Calculated properties

RPBE predicts that a B11 AuTi(001) slab has an adsorption energy of S by RPBE of -1.18 eV.
RPBE gives an Ag11Sb(0001) slab (P-3m1, trigonal) an adsorption energy of S by RPBE of -0.39 eV.